Calculated properties

At the r²SCAN level, a neutral Ta antisite on the Sb site in tetragonal Ti2TaSb (space group #131) (cell size N_atoms = 32) shows an electronic DOS in a window of about ±0.4 eV centered on the Fermi energy of 1.131 states/eV per atom. According to r²SCAN, a neutral Ba interstitial in trigonal BaCaAu2As2 (space group #164) (cell size N_atoms = 24) (remark: doubtful: a label or description may not fit the structure that was computed) has a calculated largest energy gap near the Fermi level of 0.212 eV and a calculated HOMO-LUMO gap of 0.212 eV. According to GGA-PBEsol, substitutional Sn on the Sb site in tetragonal HfTiSb (space group #129) (site fraction 1/8) has a substitution energy E_sub of 0.39 eV. According to MS2, MnIr5Sn6 (space group P321) (far pair) has an electronic DOS in a window of about ±0.4 eV centered on the Fermi energy of 0.509 states/eV per atom, a spin polarization P close to the Fermi level of -14.73 %, a net spin magnetization integrated over the cell of 7.261 μ_B and a highest spin moment of any atom of 3.602 μ_B. At the HSE level, the (010) surface of Mo2Si3C5 (space group Imm2) (7.6 Å film) (remark: doubtful: it includes the strain energy of another functional's geometry) shows a surface energy per unit area of 1.36 J/m2. At the r2SCAN+rVV10 level, rhombohedral NiRhF6 (space group #148) shows a calculated largest energy gap near the Fermi level of 1.807 eV and a calculated HOMO-LUMO gap of 0.221 eV. According to HSE, triclinic In3Ga4AsSb6 (space group #1) has a calculated largest energy gap near the Fermi level of 0.349 eV and a calculated HOMO-LUMO gap of 0.349 eV. At the LDA level, hexagonal LaIrZn (space group #189) shows an electronic DOS in a window of about ±0.4 eV centered on the Fermi energy of 0.501 states/eV per atom. At the LDA level, a tetragonal Ti3GaC(1 0 1) slab (space group #127) (thickness t = 11.8 Å) shows a WF of 3.47 eV. At the SOGGA level, substitutional Ni on the Ru site in tetragonal Sc3RuAl2 (space group #123) (site fraction 1/4) shows an electronic DOS in a window of about ±0.4 eV centered on the Fermi energy of 0.457 states/eV per atom. At the HSE level, a (001) film of RuInO4 (about 8 Å thick (on the ordered crystal's own axes), with S for the outermost O) shows a net magnetic moment μ of 0.06 μB per atom. At the PET-OMat-S (machine-learned potential) level, substitutional Fe on the Sn site in hexagonal Ni3Sn (site fraction 1/6) shows a substitution energy E_sub of 0.94 eV. At the r2SCAN+D3(BJ) level, substitutional Bi on the Se site (next to 3 Mg and 1 Zn) in trigonal MgCd2ZnSe4 (space group #156) (site fraction 1/16) (remark: doubtful: the moment doesn't fit the electron count, so bands are partly filled on this k-mesh) shows a net spin magnetization integrated over the cell of 0.797 μ_B and a highest spin moment of any atom of 0.394 μ_B. According to GGA-PBEsol, a thin film exposing the (110) face of CdZnS2 (~10 Å thick ({21-30} of the parent hexagonal lattice), outermost S replaced by Te) has an electron affinity of 4.18 eV. At the SevenNet-l3i5+D3(BJ) (machine-learned potential) level, Ga4Se3S (space group Cm) shows a V/N of 23.8 Å³ per atom. According to GGA-PBEsol, substitutional Al on the Si site (site 1 of 2) in trigonal Ge3Si2C (space group #156) (site fraction 1/18) has an electronic DOS in a window of about ±0.4 eV centered on the Fermi energy of 0.113 states/eV per atom. At the r²SCAN level, Pt2TiPdSiGe (space group P4mm) shows a V/N of 15.7 Å³ per atom. At the GGA-PBEsol level, tetragonal V4MnIr5 (space group #123) shows a lattice constant a of 2.692 Å and a c lattice constant of 18.29 Å. According to LDA, a sheet of PoHgSe2 (space group C2/m) (1 layer) has an electron affinity of 4.20 eV. According to r2SCAN+D4, a sheet of Sr2ZnO2I2 (space group I4/mmm) (1 layer) has an electron affinity of 3.29 eV. According to HSE, orthorhombic CdWSe4 (space group #30) has an electronic DOS in a window of about ±0.4 eV centered on the Fermi energy of 0.204 states/eV per atom. According to HSEsol, a neutral F interstitial in trigonal LiRuF6 (space group #149) (cell size N_atoms = 24) has a calculated largest energy gap near the Fermi level of 2.485 eV, a calculated HOMO-LUMO gap of 2.485 eV, a net spin magnetization integrated over the cell of 8 μ_B and a highest spin moment of any atom of 2.257 μ_B. According to OFR2, substitutional Al on the In site (site 1 of 2) in tetragonal YZnIn6 (space group #123) (site fraction 1/24) has an electronic DOS in a window of about ±0.4 eV centered on the Fermi energy of 0.488 states/eV per atom. According to r2SCAN+D3(BJ), a cubic CaTiF6(0 0 1) slab (space group #225) (thickness t = 12.3 Å) has an IP of 9.70 eV. At the r²SCAN level, a rhombohedral InAl2BAs4(11-20) slab (space group #160) (thickness t = 5.9 Å) shows an electron affinity of 4.55 eV. According to SOGGA, a thin film exposing the (110) face of SrFeN2 (ca. 9 Å thick, in the ordered crystal's own setting) has an electronic DOS in a window of about ±0.2 eV centered on the Fermi energy of 0.636 states/eV per atom. According to vdW-DF3-opt2, rhombohedral YInSe2 (space group #160) has a V/N of 28.2 Å³ per atom. According to r²SCAN, substitutional Se on the O site in rutile VO2 (site fraction 1/16) has an average bond length at the dopant site (3 nearest neighbors) of 2.448 Å. At the HSE level, the neutral O vacancy (next to 1 Hf and 2 V) in orthorhombic V4HfTiO10 (space group #38) (pure-element reservoirs, 48-atom supercell) (remark: doubtful: two programs disagree under PBEsol) shows a defect formation energy of 6.28 eV. At the HSE level, BaCaAg2SeTeF2 (space group Imm2) shows a V/N of 22.1 Å³ per atom. At the GGA-PBEsol level, Cs3Ag2Cl3Br2 (space group I4/mmm) shows a heat of formation of -1.37 eV per atom. At the GGA-PBEsol level, cubic LaRh3In4 (space group #229) shows an electronic DOS in a window of about ±0.4 eV centered on the Fermi energy of 1.163 states/eV per atom and a maximum zone-centre vibrational frequency of the computational cell of 232.3 cm⁻¹.